Computed values

Formula	Case	Functional	Remark	Calculated mean energy of the lowest majority-spin impurity band in the gap (above the valence band edge) [eV]	Calculated bottom of the lowest majority-spin impurity band in the gap (above the valence band edge) [eV]	Calculated top of the lowest majority-spin impurity band in the gap (above the valence band edge) [eV]	Filling of the lowest majority-spin impurity band in the gap [%]	Share on Nb of the lowest majority-spin impurity band in the gap [%]	Share on Nb's neighbors of the lowest majority-spin impurity band in the gap [%]
Pmc21 MgZnO2 doped with 2.6×10^21 cm^-3 Nb on Zn sites (12.5% substitution)	chemically ordered alloy, neutral supercell dopants, host r2SCAN lattice constants, m site symmetry, SOC neglected	LAK on r2SCAN geometries	not checked against measurements; the host is distorted throughout the cell; another form is close in energy, and other methods may prefer it	2.78	2.21	2.98	100	5	2